Computed values

compound & space group & case & functional & remark & result \\
\hline
c-Si & - & boron-manganese pair (B_{Si}–Mnᵢ), charge 0, spin 2, about Cs symmetry, nucleus: Si with 4 Si at 2.36 to 2.41 Å and 1 Mn at 2.76 Å, 2.76 Å from the atom with the most spin & PBEsol on HSE06 geometries & - & spin density integrated over the atom's Voronoi cell 0.050 electrons \\
the gas-phase dissociative electron attachment e⁻ + GaMe3(AsH3) → GaMe3⁻ + AsH3 & - & - & ωB97M-V//ωB97X-D3(BJ) & not checked against measurements & thermochemical threshold E_th(0 K) 0.40 eV \\
gas-phase dissociative ionization e⁻ + SnCl4(py) → SnCl4⁺ + pyridine + 2 e⁻ & - & py: pyridine & PBE0-D3(BJ)//ωB97X-D3(BJ) & not checked against measurements & thermochemical threshold E_th(0 K) 11.74 eV \\
rutile TiO2 with 2 La for Ti and 1 O vacancy in 8 formula units & - & lowest arrangement found, (110) film at -2% biaxial strain, space group P1 & PBEsol & not checked against measurements; the rutile cell is probably only metastable; the rutile cell is partly reconstructed; for one orientation of the dopants & lowest Γ-point optical phonon frequency (23-atom cell, no LO-TO splitting) 87 cm-1; highest long-wavelength optical phonon frequency (23-atom cell, no longitudinal-transverse splitting) 854 cm-1 \\
reaction Mo(CH3C(CH2)(CH3)N)((CH3)3CN)(N(CH3)2)2* → Mo((CH3)3CN)(N(CH3)2)2* + CH3C(CH2)(CH3)N* on Mo(321) & - & - & optB88-vdW//rev-vdW-DF2 & this method puts whole depositions too far uphill & Δ_rE for separately adsorbed species -1.55 eV \\
amorphous Ti₃₇Al₂₇C₃₆ with one added Sn atom & - & inserted into the largest voids, then relaxed, average over sites & r²SCAN & this method missed its lab check; a learned potential made the glass; other atoms move most in some hops; some hops don't start from their lowest state; single hops understate the barrier to diffusion & activation energy of the lowest-barrier elementary jump 1.24 eV; E_sol at the TS of the minimum-barrier hop (vs. bulk Sn) 2.58 eV \\
TaN & P-62m & H migration by the interstitial mechanism, no tunneling, in the fastest direction, along [001], under 1 bar of H2, as if the solution stayed dilute and no compound formed & PBEsol + harmonic transition-state theory on rescaled r2SCAN geometries and vibrations & not checked against measurements & log₁₀ of the permeability Φ (atoms m⁻¹ s⁻¹) at 100 °C -21.8; log₁₀ of the permeability Φ (atoms m⁻¹ s⁻¹) at 400 °C -3.4; log₁₀ of the permeability Φ (atoms m⁻¹ s⁻¹) at 800 °C 5.1 \\
dissociative electron attachment to gas-phase FeF(CO)₃ producing FeF(CO)₂⁻ and CO & - & - & r2SCAN-D4//ωB97X-D3(BJ) & not checked against measurements; a ground state's spin is unsure & thermochemical threshold E_th(0 K) -1.20 eV \\